Calculated properties

YCuTe₂ in P2/m, No. 10 was studied in r²SCAN+rVV10, where its elongation of the Wulff polyhedron equals 1, its flatness of the minimum-surface-energy crystal shape equals 1.94, its proportion of the equilibrium particle surface occupied by the dominant facet type equals 42 %, its mean specific surface energy of the Wulff polyhedron equals 0.38 J/m2, its E_f of a 5 nm nanoparticle equals -0.954 eV atom⁻¹ and its Wulff crystal sphericity equals 0.79.
The (110) surface of InAlSe2 in I4/mcm was studied in r²SCAN+rVV10, where its vacuum work function equals 4.63 eV.
Within DFT-r2SCAN, the Li₂SnSeS₂ (110) surface in Cmc2₁, No. 36 is found to have a surface energy γ of 0.44 J/m2.
RbUBr₆ in R3̄, No. 148 was studied in r²SCAN+rVV10, where its E_form equals -1.62 eV atom⁻¹.